Na3ScP2O8 (space group C2/m, No. 12) | DFT-PBEsol | static dielectric constant 14
CaNb2O6 (space group C2/m), +0.5% biaxial strain in the (001) plane | DFT-PBEsol | static dielectric constant 17; vs expt.: unstrained CaNb2O6 (Pbcn): static permittivity 22.8 (298 K, component 11, at 5-500 kHz)
CuAlGaS3Br (space group Cm, No. 8), +3% shear strain between [001] and [010] | DFT-PBEsol (remark: doubtful) | static dielectric constant 8
Ga2Al4P3As3 (space group P3m1, No. 156) | r2SCAN+D4 | static dielectric constant 11
LaCoPoO6 (space group P312), +3% biaxial strain in the (0001) plane | DFT-PBEsol (remark: doubtful) | static dielectric constant 21
BeZnS2 (space group P-4m2) | DFT-PBEsol | static dielectric constant 8
MgCdIn4O8 (space group F-43m, No. 216) | DFT-PBEsol | static dielectric constant 10
Ca2AsP3N8 (space group P1, No. 1) | DFT-r2SCAN | static dielectric constant 11